{"formula": "LaFeGe", "sg": "P-62m, hexagonal", "case": "in the ScFeGe lattice", "xc": "DFT-PBEsol", "⟨dNN⟩ [angstrom]": 2.544, "average of the 15 shortest interatomic distances from the La site [angstrom]": 2.996}